First-principles data

## the gas-phase dissociation SnH2(tBu)⁺ → SnH(tBu) + H⁺
ωB97M-V//ωB97X-D3(BJ) results
remark: not checked against measurements
E_diss at 0 K: 8.69 eV

## C-type Y2O3, chlorine dopant on an oxygen site, most stable configuration of each charge state
DFT-r2SCAN results
remark: the supercell may bias an open shell's anisotropy; not checked against measurements
lowest (most negative or least positive) strain derivative of the formation energy among defect orientations, (001) biaxial tension, charge state -1, Fermi level at the valence band maximum: -176 meV/%
upper bound over defect orientations of the formation energy change per unit tensile biaxial strain in the (001) plane, charge -1, Fermi level at VBM: -116 meV/%
dE_f/dε for uniaxial stress ∥ [110] (ε > 0 in tension, q = -1, EF = E_VBM, min. over orientations): -121 meV/%
formation energy change per unit tensile strain under [110] uniaxial stress, highest value over orientations, q = -1, EF at the valence band maximum: -20 meV/%

## lone cadmium adatom on suspended monolayer 1H-TaS2 with a tantalum monovacancy
RPBE on rev-vdW-DF2 geometries results
remark: the same calculation in r2SCAN+rVV10 missed its lab check
depth of the deepest binding site below the free-atom energy (positive if bound): 1.84 eV
energy at the most stable site relative to an adatom on the pristine sheet: -1.83 eV

## m-HfO2, oxygen–hafnium divacancy, charge -1, spin 1/2, on the O site with 3 Hf at a mean 2.08 Å, about C1 symmetry, nucleus: Hf with 7 O at 2.01 to 2.26 Å, 2.12 Å from the atom with the most spin
PBEsol on HSE06 geometries results
remark: this charge is never the stable one; the isotropic part lacks core polarization
isotropic hyperfine coupling constant of ¹⁷⁷Hf: -19.6 MHz
b(¹⁷⁷Hf) in A∥ = a + 2b: -0.55 MHz

## Ru(0001) with its terrace covered by 4.0 O per nm², etch step *RuO + *O → RuO2(g) (the Ru is an adatom, and takes O from the terrace), simulation cell with a 1.01 nm² cross-section parallel to the surface
RPBE//r²SCAN+rVV10 results
remark: not checked against measurements; a structure isn't fully relaxed; its electronic state is in doubt; the open-shell product is less sure
Ea,overall (largest rise from any state to a later one, incl. desorption): 3.15 eV

## an extra Ge atom in amorphous Al2O3, charge +3, Fermi level at mid-gap, mean over cells' lowest sites
r²SCAN+rVV10 on r²SCAN geometries results
remark: not checked against measurements; a learned potential made the glass
dissolution energy relative to bulk Ge: 3.11 eV
dissolution energy with respect to a free Ge atom: -0.95 eV

## monoclinic P21/c Hf0.75Zr0.25O2, stress-free, Hf24Zr8O64 SQS supercell, one configuration
HSE06 on r²SCAN+rVV10 geometries results
theoretical band gap: 5.5 eV

## monoclinic Ga2O3, nitrogen dopant on an oxygen site, threefold (two tetrahedral Ga neighbors) O site, neutral, 1 unpaired electron, 1e20 defects/cm³, axes b < c < a
HSE06 (partly with r²SCAN force constants) + T-matrix and Boltzmann transport results
remark: the same calculation in r2SCAN missed its lab check; leaves out scattering by the defect's spin or reorientation
lattice contribution to the thermal conductivity parallel to a at 300 K: 12.1 W m-1 K-1
phonon thermal conductivity in the b direction at 300 K: 19.6 W m-1 K-1
lattice thermal conductivity κL along c* at 300 K: 16.2 W m-1 K-1

## N on O's site in amorphous In-Ga-Zn oxide (In:Ga:Zn = 1:1:4), charge 0, with N bonded to Ga at 1.88 Å, Zn at 1.96 Å, In at 2.09 Å
DFT-r2SCAN results
remark: a learned potential made the glass
Bader charge of that N: -1.13 e

## OH-terminated amorphous Ta2O5 (4.7 OH nm⁻²), HfCl4 adsorbed on a full inhibitor layer of acetic acid (bound by AcOH + OH* → C2H3O2* + H2O; 3.9 per nm²), less one molecule per cell,, cell footprint 1.27 nm²
optB88-vdW//r²SCAN+rVV10 results
remark: not checked against measurements; one patch of a glass that a learned potential made; the slab has a lower form
energy of molecular adsorption, with negative values meaning bound: -1.99 eV

## the reaction AlHI2* → AlI2* + H* on Cu(111)
r²SCAN+rVV10//rev-vdW-DF2 results
remark: the same calculation in rev-vdW-DF2 missed its lab check
forward barrier Ea,fwd, referenced to the adsorbed reactant: 0.31 eV
transition-state energy relative to the gas-phase reactant: -2.44 eV

## TiO2:Al,Ta (rutile, 1 Al_Ti + 1 Ta_Ti in 8 f.u.), film orientation: (101), in-plane lattice: clamped to SnO2, space group: P1, configuration: lowest in energy found
r²SCAN+rVV10 results
remark: not checked against measurements; for one orientation of the dopants
maximum atomic displacement of O relative to its ideal position: 0.10 Å

## In-Ga-Zn oxide (amorphous, 1:3:2 metal atomic ratio), In atom (bonded to 4 O; to 5 O without the defect; 3.36 Å from the defect) at an O vacancy (charge +2; the missing O was bonded to 1 In, 1 Ga and 1 Zn; nearest metals In at 2.4 Å, Zn at 2.4 Å, Ga at 3.2 Å, Ga at 3.3 Å and In at 3.4 Å)
DFT-r2SCAN results
remark: not checked against measurements; a learned potential made the glass; includes a lasting rearrangement of the glass; without the cell's charged background, about 0.2 eV higher per unit of positive charge; with the core hole its sign may differ
initial-state ΔBE(In 1s) vs. the In mean in the defect-free film: 0.41 eV
initial-state In 1s core-level binding energy shift relative to the same atom in the defect-free structure: 0.12 eV

## Cl/Si(100)-(2×1) with Cl-Si-Si-Cl dimers, etch step (*Si)2(*SiCl)SiCl + HCl(g) → (*Si)2SiCl2 + *SiHCl (HCl breaking the Si-Si dimer bond; biaxially strained by -2%), computational cell spanning 1.14 nm² in the surface plane
transition-state theory on HSE06-D3(BJ)//r²SCAN+rVV10 with a ωB97M-V cluster correction results
remark: r2SCAN+rVV10 missed its lab check on barriers
log₁₀ of the barrier-crossing rate (s⁻¹ per free site) from the gas phase at 25 °C and 1 Torr: -29.6
log₁₀ of the barrier-crossing rate (s⁻¹ per free site) from the gas phase at 250 °C and 1 Torr: -15.8
log₁₀ of the barrier-crossing rate (s⁻¹ per free site) from the gas phase at 600 °C and 1 Torr: -8.4
log10 k (k in s⁻¹, reaction from the adsorbed state, 25 °C): -23.5
log10 k (k in s⁻¹, reaction from the adsorbed state, 250 °C): -9.0

## SnFI + I channel of gas-phase SnFI2 dissociation
CCSD(T)//ωB97X-D3(BJ) results
remark: not checked against measurements
bond dissociation energy at 0 K: 0.75 eV

## hydroxylated (-111) surface of monoclinic ZrO2, with 4.5 bridging OH groups per nm², reaction [C4H11O3P]* + Ru(tmm)(CO)3 → [C4H11O3P]Ru(tmm)(CO)2* + CO (Ru(tmm)(CO)3 = tricarbonyl(trimethylenemethane)ruthenium) at a full inhibitor layer of butylphosphonic acid (bound by BuPO3H2 + OH* → PC4H10O3* + H2O; 4.5 per nm²), cell footprint 1.33 nm²
rev-vdW-DF2//r²SCAN+rVV10 results
remark: not checked against measurements; the reference layer relaxed to a lower form; the separated products may be too high
net reaction energy with reactants and products at infinite separation: 2.18 eV

## gaseous IrHF2, name: difluorohydridoiridium
ωB97M-V without VV10//ωB97X-D3(BJ) results
permanent dipole moment (PDM): 0.34 D

## hydroxyl-terminated α-Al2O3(0001) (15.3 μ-OH/nm²), band of the antisymmetric Al-O stretch of OH bonded to two Al (mixed with the skeletal bend at Al bonded to six O; bend of OH bonded to two Al; one mode per cell) at the reacting site after the step O-H* + O-HfCl3* → (O)2HfCl2* + HCl (earlier: HfCl4 binds at O-H and loses Cl as HCl), cell covering 1.4 square nanometres
rev-vdW-DF2 results
remark: the product may have lower forms
average length of the stretching bonds: 1.843 Å

## asymmetric 50.1° grain boundary (2 -3 0)/(-2 8 -7) (Σ39) in fluorite NiSi2
RPBE results
remark: not checked against measurements; a lower structure may exist; may depend on the cell's size
grain boundary formation energy: 0.91 J m⁻²

## the reaction Mo(PF2)* → Mo* + PF2* on Mo(110)
harmonic transition-state theory on rev-vdW-DF2 results
remark: this method missed its lab check on barriers; the saddle has no imaginary mode on a rigid slab
log10 of the rate constant of the forward reaction in s⁻¹ at 200 °C: 10.7
log10 of the rate constant of the forward reaction in s⁻¹ at 300 °C: 11.0
log10 of the rate constant of the forward reaction in s⁻¹ at 400 °C: 11.2
base-10 logarithm of the per-site reverse rate constant in s⁻¹ at 300 °C and unit coverages: 10.4

## P21/c monoclinic phase of ZrO2 with Be dopants at 9.38% of cation sites and charge-neutralizing O vacancies at 4.69% of sites, stress-free, Zr29Be3O61 SQS supercell, one configuration
r²SCAN+rVV10 results
effective CN of Be: 3.0
mean bond distance of Be to its bonded neighbours: 1.553 Å
effective CN of Zr: 6.5
mean bond distance of Zr to its bonded neighbours: 2.132 Å
effective CN of O: 3.0
mean bond distance of O to its bonded neighbours: 2.050 Å

## H2SO4-promoted aqueous-phase hydrolysis of the Si-O linkage in the Si(OH)3-OSiH3 cluster representing SiO2, with 3 extra water molecules treated explicitly, 1 mol L⁻¹ preassembled etchant, via an associative pathway
LC-ωPBE-D3(BJ)/SMD//B3LYP-D4 results
remark: this method missed its lab check; the change with temperature is unreliable
decadic logarithm of the Eyring–Polanyi rate per bond in s⁻¹ at 80 °C with the pre-formed etchant complex at 1 mol dm⁻³: 0.2
decadic logarithm of the Eyring–Polanyi rate per bond in s⁻¹ at 160 °C with the pre-formed etchant complex at 1 mol dm⁻³: 0.7

## Ir(111)-(2×2)-O (θ = 1/4, fcc sites), intact adsorbed SiMe3(OMe), coverage = 0.98/nm2
r²SCAN on r²SCAN+rVV10 geometries results
remark: a bond of the surface opens
work function of the adsorbate-covered surface: 4.54 eV

## monoclinic (P21/c) ZrO2 with Gd on 6.25% of the cation sites and compensating vacancies on 1.56% of the O sites, stress-free, one quasi-random Zr30Gd2O63 cell
DFT (LDA) results
remark: not checked against measurements
energy above the polar orthorhombic phase (Pca2_1): -26.5 meV per formula unit

## the reaction CHCCHCCH* → CHCCH* + CHC* on Si-terminated PtSi(011) (axes b < a < c)
optB88-vdW//rev-vdW-DF2 results
remark: the same calculation in rev-vdW-DF2 missed its lab check; a much lower path may exist
forward barrier Ea,fwd, referenced to the adsorbed reactant: 2.24 eV

## gas-phase dissociation IrMe(CO)4⁺ → Ir(CO)4⁺ + CH3
ωB97M-V//ωB97X-D3(BJ) results
remark: not checked against measurements
E_diss at 0 K: 1.22 eV

## β-Si3N4(0001) with 6.0 OH and 6.0 NH per nm², carrying the product of O-H* + Ru(EtCp)2 → O-Ru(EtCp)* + EtCpH, reaction Ru(EtCp)* + H2 → RuH(EtCp)* + H* (with that H on an atom that held the fragment), 1.50 nm² cell
rev-vdW-DF2//r²SCAN+rVV10 results
remark: not checked against measurements; the slab has a lower form
TS energy relative to separated reactants: 0.62 eV
E(adsorbed products) − E(separated reactants): 0.02 eV

## gaseous Si(SiH3), name: (silyl)silicon
ωB97M-V//ωB97X-D3(BJ) results
remark: not checked against measurements
first vertical ionization energy: 7.61 eV
electron affinity at the fixed neutral geometry: 1.51 eV
adiabatic electron affinity (EA_a): 1.65 eV
anion vertical electron detachment energy (VEDE): 1.74 eV

## Hf1 O4 Zr1 [#7], defect pair of a nitrogen dopant on an oxygen site and a carbon dopant on an oxygen site, ordered alloy, ground-state structure in each charge state
DFT-HSE06 results
remark: not checked against measurements
lowest principal elastic dipole moment at charge +1 and EF = Ev (positive sign: defect expands the lattice): -6.4 eV
elastic dipole tensor, middle principal component, q = +1, EF at VBM, positive if the defect expands the lattice: 11.0 eV
maximum principal elastic dipole, charge +1, EF − E_VBM = 0 (positive for expansion): 19.2 eV

## OH-terminated amorphous SiO2 (4.1 OH nm⁻²), reaction O-[C5H15N2Si]* + Hf(NMe2)4 → O-Hf(NMe2)3* + [C5H15N2Si]NMe2 (Hf(NMe2)4 = tetrakis(dimethylamido)hafnium) at a full inhibitor layer of tris(dimethylamino)(methyl)silane (bound by SiMe(NMe2)3 + H* → SiC5H15N2* + C2H7N; 1.4 per nm²), cell footprint 1.45 nm²
ωB97M-V//r²SCAN+rVV10 results
remark: not checked against measurements; one patch of a glass that a learned potential made; the slab has a lower form
E(adsorbed products) − E(separated reactants): -0.72 eV

## LaF3(0001) facet, reaction La* + 3 F* + 3 Si(CH3)3(OCH3)(g) → La vacancy + La(OCH3)3(g) + 3 SiF(CH3)3(g) at a top La atom (originally bonded to 9 F), simulation cell with a 1.33 nm² cross-section parallel to the surface
RPBE//r²SCAN+rVV10 results
remark: r2SCAN+rVV10 missed its lab check on which materials etch
energy change of the overall reaction per etched atom: 3.25 eV

## gas-phase reaction Te(OiPr)2 → Te(OiPr) + OiPr
a collision-limit estimate on r²SCAN-D4//PBE0-D3(BJ) results
remark: not checked against measurements
upper bound on log10(k∞/s⁻¹) at 200 °C: -4.6
upper bound on log10(k∞/s⁻¹) at 300 °C: -0.3
upper bound on log10(k∞/s⁻¹) at 400 °C: 2.8